Calculated properties

compound	system	method	remark	surface density of contacts between the film's Sc and the electrode's Ta [per nm²]	shortest Sc(film)–Ta(electrode) distance [angstrom]	average Sc(film)–Ta(electrode) contact distance [angstrom]	surface density of contacts between the film's Al and the electrode's Ta [per nm²]	shortest Al(film)–Ta(electrode) distance [angstrom]	average Al(film)–Ta(electrode) contact distance [angstrom]
short-circuited TiN(111)/Al0.67Sc0.33N(0001)/TiN(111) capacitor with a wurtzite film and Ti-terminated electrodes	8 cation planes thick, ordered alloy with zigzag chains of the rarer cation, rock-salt TiN strained to fit the film, abrupt single-domain model, with Ta in place of the metal of the electrode's first plane at its top interface, polarized toward the top interface, at the interface that the polarization points toward	r2SCAN+rVV10	not checked against measurements; the electrode is strained by up to 5.6%	25.3	2.85	3.72	21.7	3.06	3.09